Simulation summary

Compound & Space group & Functional & ΔHf [eV/atom] \\
\hline
CsTl2CeF6 & P21/c & r2SCAN+U & -3.08 \\
Sc2CoPtGa4 & Amm2 & DFT (r2SCAN) & -0.71 \\
Zr4Co2In3Sn2 & P2/m & DFT (r2SCAN) & -0.40 \\
Cs6PdBi2 & R-3m & r2SCAN+rVV10 & -0.40 \\
K2ZnSn2Se6 & P4/ncc & r2SCAN+rVV10 & -0.86 \\
RbPuH2Cl8 & P-1 & r2SCAN+rVV10 & -1.49 \\
Cs3Ac2ScS6 & C2/m & r2SCAN+rVV10 & -2.09 \\
Mg5Ge2Bi2 & Cmce & DFT (r2SCAN) & -0.19 \\
NpIBr6 & C2/m & r2SCAN+rVV10 & -0.96 \\
Y3Ag2Sn & Cmmm & DFT (r2SCAN) & -0.47 \\
NaBaSbSe3 & P21/c & r2SCAN+rVV10 & -1.30 \\
HgCoPu2O8 & Cmmm & r2SCAN+U & -2.11 \\
TlAg2ZrBr8 & P2/m & r2SCAN+rVV10 & -0.94 \\
CaAg2MnBr6 & R-3 & r2SCAN+U+rVV10 & -1.21 \\
LaScAu4Al2 & R-3m & DFT (r2SCAN) & -0.75 \\
CuTiTe2 & P2_1/m & DFT (r2SCAN) & -0.59 \\
Mg4Pt2InGe & P-6m2 & DFT (r2SCAN) & -0.60 \\
C28H26N2Te2 & P-1 & r2SCAN+rVV10 & 0.04 \\
KBBr4 & Pmn2_1 & r2SCAN+rVV10 & -1.04 \\
Tl3NpF8 & Pm-3m & DFT (r2SCAN) & -2.80 \\
Ni2CrO2(BO3) & Pbam & r2SCAN+U & -2.01 \\
C30H28N2O4 & P-1 & r2SCAN+rVV10 & -0.16 \\
Sc2Au2Bi & P4/mbm & DFT (r2SCAN) & -0.71 \\
SrCaCuO3 & Imm2 & r2SCAN+U & -2.40 \\
KCa2Br5 & Immm & r2SCAN+rVV10 & -2.19 \\
TbWN3 & P2_1/m & DFT (r2SCAN) & -1.21 \\
Zr6Fe5Co & Immm & DFT (r2SCAN) & -0.08 \\
CsLuCr2O8 & P-3m1 & DFT (r2SCAN) & -2.41 \\
LaSc3Ag4 & P4/mmm & DFT (r2SCAN) & -0.22 \\
PtCu2Ag & Cmmm & DFT (r2SCAN) & -0.08 \\
Ba2SrRhO6 & C2/m & DFT (r2SCAN) & -2.18 \\
Ti6O7 & P-1 & r2SCAN+U & -2.77 \\